Simulation summary

Cs2CaMnBr6 (P-3m1) was studied in PBEsol, where its elastic stiffness c44 equals 1.22 GPa, its maximum local spin moment equals 4.462 μ_B and its Voigt-Reuss-Hill Poisson ratio ν_VRH equals 0.328. Within PET-MAD-S 1.6 (machine-learned potential), TiPt2Ga (P63/mmc, No. 194) is found to have an elastic stiffness c44 of 26.99 GPa, a Voigt-Reuss-Hill Poisson ratio ν_VRH of 0.369, a speed of sound (longitudinal, polycrystalline) of 4.353 km/s, a S-wave velocity of the polycrystalline material of 1.984 km/s and an elastic Debye temperature θD of 263.5 K. Zn3MoN4 (I-42m) was studied in PET-OMat-S (machine-learned potential), where its elastic stiffness c44 equals 81.48 GPa, its Voigt-Reuss-Hill Poisson ratio ν_VRH equals 0.303, its speed of sound (longitudinal, polycrystalline) equals 6.126 km/s, its S-wave velocity of the polycrystalline material equals 3.259 km/s and its elastic Debye temperature θD equals 468.0 K. LiAg5In2Al4Se12 (I-4) was studied in MACE-MPA-0 (machine-learned potential), where its elastic stiffness c44 equals 20.51 GPa, its max. Γ phonon freq. (computed cell) equals 355.2 cm⁻¹, its formation energy referenced to the I-4 phases of Ag3InAl2Se6 and Li3InAl2Se6 equals 0.141 meV/atom, its Voigt-Reuss-Hill Poisson ratio ν_VRH equals 0.351, its speed of sound (longitudinal, polycrystalline) equals 3.624 km/s and its S-wave velocity of the polycrystalline material equals 1.734 km/s. Within PET-OMAD-S (machine-learned potential), Nb4V3Mo2 (P-3m1, No. 164) is found to have an elastic stiffness c44 of 51.17 GPa, a Voigt-Reuss-Hill Poisson ratio ν_VRH of 0.401, a speed of sound (longitudinal, polycrystalline) of 5.119 km/s, a S-wave velocity of the polycrystalline material of 2.084 km/s and an elastic Debye temperature θD of 281.6 K. Within SevenNet-l3i5 (machine-learned potential), Mg2ScZn6 (P6/mmm, No. 191) is found to have an elastic stiffness c44 of 12.19 GPa, a Voigt-Reuss-Hill Poisson ratio ν_VRH of 0.364, a speed of sound (longitudinal, polycrystalline) of 4.090 km/s, a S-wave velocity of the polycrystalline material of 1.889 km/s and an elastic Debye temperature θD of 244.7 K. In6GaP7 (R3m, No. 160) was studied in PET-MAD-S 1.6 (machine-learned potential), where its elastic stiffness c44 equals 27.56 GPa, its Voigt-Reuss-Hill Poisson ratio ν_VRH equals 0.293, its Vickers hardness (empirical model) equals 4.766 GPa, its speed of sound (longitudinal, polycrystalline) equals 4.824 km/s, its S-wave velocity of the polycrystalline material equals 2.608 km/s and its elastic Debye temperature θD equals 296.6 K. Within PET-OMAD-S (machine-learned potential), Au2InSn (R3m, No. 160) is found to have an elastic stiffness c44 of 16.55 GPa, a Voigt-Reuss-Hill Poisson ratio ν_VRH of 0.468, a speed of sound (longitudinal, polycrystalline) of 2.699 km/s, a S-wave velocity of the polycrystalline material of 0.658 km/s and an elastic Debye temperature θD of 79.33 K. Within PET-OMAD-S+D3(BJ) (machine-learned potential), Ga2AlNP2 (I-4m2, No. 119) is found to have an elastic stiffness c44 of 66.22 GPa, a Voigt-Reuss-Hill Poisson ratio ν_VRH of 0.298, a Vickers hardness (empirical model) of 7.690 GPa, a speed of sound (longitudinal, polycrystalline) of 6.605 km/s, a S-wave velocity of the polycrystalline material of 3.543 km/s and an elastic Debye temperature θD of 462.4 K. Within MACE-MPA-0 (machine-learned potential), Ni5SiP (P4/mmm) is found to have an elastic stiffness c44 of 110.2 GPa, a Voigt-Reuss-Hill Poisson ratio ν_VRH of 0.315, a speed of sound (longitudinal, polycrystalline) of 6.438 km/s, a S-wave velocity of the polycrystalline material of 3.347 km/s and an elastic Debye temperature θD of 497.3 K. Within PBEsol, PdAuAgSn (I-4m2, No. 119) is found to have an elastic stiffness c44 of 50.16 GPa. Within PET-OMat-S (machine-learned potential), MgTiPt2 (P4/mmm, No. 123) is found to have an elastic stiffness c44 of 80.86 GPa, a Voigt-Reuss-Hill Poisson ratio ν_VRH of 0.330, a speed of sound (longitudinal, polycrystalline) of 4.013 km/s, a S-wave velocity of the polycrystalline material of 2.023 km/s and an elastic Debye temperature θD of 268.9 K. Ru4Zn2SnGe (P4/mmm, No. 123) was studied in SevenNet-l3i5 (machine-learned potential), where its elastic stiffness c44 equals 42.89 GPa, its Voigt-Reuss-Hill Poisson ratio ν_VRH equals 0.404, its speed of sound (longitudinal, polycrystalline) equals 4.847 km/s, its S-wave velocity of the polycrystalline material equals 1.943 km/s and its elastic Debye temperature θD equals 268.6 K. Within MACE-MPA-0 (machine-learned potential), Cs6OTe2 (P-3m1) is found to have an elastic stiffness c44 of 3.37 GPa, a Voigt-Reuss-Hill Poisson ratio ν_VRH of 0.307, a speed of sound (longitudinal, polycrystalline) of 2.033 km/s, a S-wave velocity of the polycrystalline material of 1.073 km/s and an elastic Debye temperature θD of 100.8 K. In2Ga2BAs5 (I-4m2) was studied in PET-OMAD-S (machine-learned potential), where its elastic stiffness c44 equals 41.73 GPa, its Voigt-Reuss-Hill Poisson ratio ν_VRH equals 0.285, its Vickers hardness (empirical model) equals 5.102 GPa, its speed of sound (longitudinal, polycrystalline) equals 4.516 km/s, its S-wave velocity of the polycrystalline material equals 2.475 km/s and its elastic Debye temperature θD equals 290.1 K. Within SevenNet-l3i5 (machine-learned potential), IrPdGe (P-62m, No. 189) is found to have an elastic stiffness c44 of 36.41 GPa, a Voigt-Reuss-Hill Poisson ratio ν_VRH of 0.414, a speed of sound (longitudinal, polycrystalline) of 4.089 km/s, a S-wave velocity of the polycrystalline material of 1.568 km/s and an elastic Debye temperature θD of 212.6 K. CdHgZn2Te4 (P3m1, No. 156) was studied in PET-OMAD-S+D3(BJ) (machine-learned potential), where its elastic stiffness c44 equals 14.05 GPa, its Voigt-Reuss-Hill Poisson ratio ν_VRH equals 0.354, its speed of sound (longitudinal, polycrystalline) equals 3.245 km/s, its S-wave velocity of the polycrystalline material equals 1.543 km/s and its elastic Debye temperature θD equals 166.4 K. InGa4BP6 (P3m1, No. 156) was studied in GFN1-xTB (tight binding), where its elastic stiffness c44 equals 34.03 GPa, its Voigt-Reuss-Hill Poisson ratio ν_VRH equals 0.304, its Vickers hardness (empirical model) equals 5.388 GPa, its speed of sound (longitudinal, polycrystalline) equals 5.733 km/s, its S-wave velocity of the polycrystalline material equals 3.043 km/s and its elastic Debye temperature θD equals 365.8 K. Al4PAs3 (P-4m2, No. 115) was studied in PET-OMAD-S (machine-learned potential), where its elastic stiffness c44 equals 48.78 GPa, its Voigt-Reuss-Hill Poisson ratio ν_VRH equals 0.277, its Vickers hardness (empirical model) equals 5.615 GPa, its speed of sound (longitudinal, polycrystalline) equals 5.958 km/s, its S-wave velocity of the polycrystalline material equals 3.311 km/s and its elastic Debye temperature θD equals 390.3 K. Ta2NbPd (P4/mmm, No. 123) was studied in PET-OMat-S (machine-learned potential), where its elastic stiffness c44 equals 58.10 GPa, its Voigt-Reuss-Hill Poisson ratio ν_VRH equals 0.357, its speed of sound (longitudinal, polycrystalline) equals 4.491 km/s, its S-wave velocity of the polycrystalline material equals 2.118 km/s and its elastic Debye temperature θD equals 273.9 K. Ir2CuZn5 (I4/mmm, No. 139) was studied in PBEsol, where its elastic stiffness c44 equals 88.23 GPa, its Voigt-Reuss-Hill Poisson ratio ν_VRH equals 0.332, its speed of sound (longitudinal, polycrystalline) equals 4.695 km/s, its S-wave velocity of the polycrystalline material equals 2.356 km/s and its elastic Debye temperature θD equals 333.4 K. Within PET-MAD-S 1.6+D3(BJ) (machine-learned potential), Mg3CdZn2O6 (P3m1, No. 156) is found to have an elastic stiffness c44 of 29.92 GPa, a Voigt-Reuss-Hill Poisson ratio ν_VRH of 0.374, a speed of sound (longitudinal, polycrystalline) of 6.128 km/s, a S-wave velocity of the polycrystalline material of 2.748 km/s and an elastic Debye temperature θD of 399.3 K. Tl2ZnSiTe4 (I-42m) was studied in SevenNet-0 (machine-learned potential), where its elastic stiffness c44 equals 3.25 GPa, its Voigt-Reuss-Hill Poisson ratio ν_VRH equals 0.395, its speed of sound (longitudinal, polycrystalline) equals 2.166 km/s, its S-wave velocity of the polycrystalline material equals 0.903 km/s and its elastic Debye temperature θD equals 95.75 K. Within PET-OMAD-S (machine-learned potential), Cs3RbS2 (P-4m2, No. 115) is found to have an elastic stiffness c44 of 0.97 GPa, a Voigt-Reuss-Hill Poisson ratio ν_VRH of 0.419, a speed of sound (longitudinal, polycrystalline) of 2.331 km/s, a S-wave velocity of the polycrystalline material of 0.868 km/s and an elastic Debye temperature θD of 84.69 K.